Calculated properties

* rhombohedral LiThNSe (space group R-3m), [11-20]–[1-100] shear strain: +6.75%: PBE0-1/3 (remark: without LO-TO splitting) maximum zone-center phonon frequency (no LO-TO splitting) 589 cm-1
* monoclinic ZnSn2 (space group C2/m): r2SCAN meta-GGA average DOS within approximately ±0.2 eV of the Fermi level 0.456 states/eV per atom, average Fermi velocity 11.92 10⁵ m/s, orientationally averaged unscreened plasma frequency 10.08 eV, ρ0λ averaged over transport directions 7.230 10⁻¹⁶ Ω m²
* rhombohedral MgSnBr6 (space group R-3), -1.5% isotropic strain within the (0001) plane: r²SCAN+D3(BJ) (remark: without LO-TO splitting) maximum zone-center phonon frequency (no LO-TO splitting) 231 cm-1
* tetragonal BaIn2Ga2 (space group I4/mmm), under 6 GPa pressure: GGA-PBEsol average DOS within approximately ±0.2 eV of the Fermi level 0.210 states/eV per atom
* MgYZn2Ga (space group I-4m2), on the lattice of MgYZn2Pb: HSE06 hybrid DFT lowest zone-centre optic mode frequency (negative when imaginary) 63.97 cm-1
* Fe2GaV (space group Fm-3m), -1.5% biaxial strain in the (001) plane: r²SCAN+SOC average volume per atom 11 Å3/atom
* cubic BaSrAuP (space group F-43m): GGA-PBEsol formation energy per atom -0.9 eV/atom
* cubic AgIn2 (space group Fm-3m): DFT-LDA average DOS within approximately ±0.4 eV of the Fermi level 0.346 states/eV per atom
* tetragonal Nb4Mo (space group I4/m), -1% isotropic strain within the (001) plane: r2SCAN meta-GGA lattice strain perpendicular to the (001) planes 1.161 %
* cubic TiCu2Al (space group Fm-3m): r2SCAN meta-GGA electron-phonon interaction constant lambda 0.282, electron mean free path λ (300 K) 7.516 nm
* tetragonal ScHfRhZn (space group P4mm): optB88-vdW formation energy per atom -0.6 eV/atom
* tetragonal NbPd2Al (space group P4/mmm): HSE06 hybrid DFT (remark: without LO-TO splitting) maximum zone-center phonon frequency (no LO-TO splitting) 307 cm-1
* cubic Na3Sb, +1% axial strain along [001] at fixed cross-section: r2SCAN meta-GGA calculated smallest direct gap 1.155 eV [experiment: Na3Sb (hexagonal, Na3As type, P63/mmc): band gap 1.1 eV (n-type)]
* tetragonal ZrTiCu (space group I4mm): HSE06 hybrid DFT average DOS within approximately ±0.2 eV of the Fermi level 0.441 states/eV per atom, average Fermi velocity 3.952 10⁵ m/s
* tetragonal TaIrGa5 (space group P4/mmm): GGA-PBEsol formation energy per atom -0.2 eV/atom
* Zn2P2O7 (space group C2/c): GGA-PBEsol lowest zone-centre optic mode frequency (negative when imaginary) 86.70 cm-1, one-third of the trace of the high-frequency dielectric tensor 3.155, static refractive index n(0) averaged over directions 1.776
* monoclinic Sr6S5Te (space group C2/m), same cell size and shape as Ba6S5Te: r2SCAN meta-GGA (remark: without LO-TO splitting) maximum zone-center phonon frequency (no LO-TO splitting) 194 cm-1
* hexagonal GeC (space group P-6m2), -3% isotropic strain within the (0001) plane: r2SCAN meta-GGA energy relative to the unstrained structure 36.62 meV per atom, average in-plane stress (tensile positive) -16.87 GPa
* tetragonal YInGa2N4 (space group I-4), -2.4% isotropic strain within the (001) plane: r2SCAN meta-GGA lowest zone-centre optic mode frequency (negative when imaginary) 144.6 cm-1, one-third of the trace of the high-frequency dielectric tensor 6.293, static refractive index n(0) averaged over directions 2.509, birefringence Δn (ne − no) -0.021
* tetragonal SrBaSi (space group P42/mmc): GGA-PBEsol G_Hill 12.32 GPa, Hill-averaged Young's modulus 31.82 GPa, elastic modulus C11 41.39 GPa, elastic modulus C12 23.41 GPa, elastic modulus C13 11.85 GPa, elastic modulus C33 51.11 GPa
* cubic TiOsCoGa (space group F-43m): SevenNet-0 (machine-learned potential) (remark: without LO-TO splitting) maximum zone-center phonon frequency (no LO-TO splitting) 200 cm-1
* Na2MgZrSe4 (space group P2/m), -0.5% biaxial strain in the (010) plane: r2SCAN meta-GGA average volume per atom 23 Å3/atom
* tetragonal Sr2CaAlN3 (space group P4/mmm): SevenNet-l3i5 (machine-learned potential) average volume per atom 19 Å3/atom
* orthorhombic ordered Mg0.5Cd0.5S0.75Te0.25 (space group Cmmm): PET-OMat-S (machine-learned potential) average volume per atom 22 Å3/atom
* B2 FeSi, +1% isotropic strain within the (110) plane: DFT-LDA lowest zone-centre optic mode frequency (negative when imaginary) 299.6 cm-1
* orthorhombic Ta2PtPd (space group Cmmm), +1% isotropic strain within the (001) plane: optB88-vdW (remark: without LO-TO splitting) maximum zone-center phonon frequency (no LO-TO splitting) 188 cm-1
* MgLaCu2P2 (space group P-3m1): r2SCAN meta-GGA average DOS within approximately ±0.2 eV of the Fermi level 0.266 states/eV per atom, G_Hill 39.47 GPa, Hill-averaged Young's modulus 103.6 GPa, elastic modulus C11 208.0 GPa, elastic modulus C12 65.74 GPa, elastic modulus C13 54.12 GPa
* tetragonal Cs2HgSiSe4 (space group I-42m): GGA-PBEsol formation energy per atom -0.8 eV/atom
* La3LuAg4O4 (space group I4mm): r2SCAN meta-GGA (remark: doubtful: the cell and its end members may not have kept one structure) mixing energy relative to LaAgO and LuAgO in the P4/nmm structure 10.75 meV per atom
* rhombohedral Zr2InN (space group R-3m): r2SCAN meta-GGA average DOS within approximately ±0.2 eV of the Fermi level 0.425 states/eV per atom, average Fermi velocity 4.155 10⁵ m/s, orientationally averaged unscreened plasma frequency 3.877 eV, in-plane Drude plasma frequency 3.942 eV, intraband plasma energy for polarisation parallel to the c axis 3.742 eV, ρ0λ averaged over transport directions 17.74 10⁻¹⁶ Ω m²
* tetragonal NbRuNiAl (space group I-4m2), under 2 GPa pressure: HSE03+SOC average DOS within approximately ±0.2 eV of the Fermi level 0.197 states/eV per atom, average Fermi velocity 2.661 10⁵ m/s
* Y5LuN6 (space group C2/m): PET-MAD-S 1.6 (machine-learned potential) lowest zone-centre optic mode frequency (negative when imaginary) 118.8 cm-1, average lattice thermal conductivity at room temperature 11.17 W/m·K, direction-averaged lattice contribution to the thermal conductivity at room temperature with every element isotopically pure 11.17 W/m·K